According to LC-ωPBE-D3(BJ)/SMD//B3LYP-D4, Mo–O bond scission in MoO2(OH)-OMoO2OH, a molecular model of MoO3, via acidic hydrolysis with H3O⁺ in water (etchant 1 mol dm⁻³, 1 additional explicit solvent water, hydrolytic cleavage) (remark: this method missed its lab check; the change with temperature is unreliable; rough, as its top isn't a saddle; the metal has fewer neighbors than in many solids, so may react far more easily than its film; the metal may hold too few waters; with so few waters the barrier may be far off; ωB97M-V's barriers on metals are below measured ones; forms with a further bridge, which can be much lower, were left out) has a log10 of the per-bond transition state theory rate in s⁻¹ at 80 °C in 1 M etchant of 3.5 and a log10 of the per-bond transition state theory rate in s⁻¹ at 160 °C in 1 M etchant of 3.6.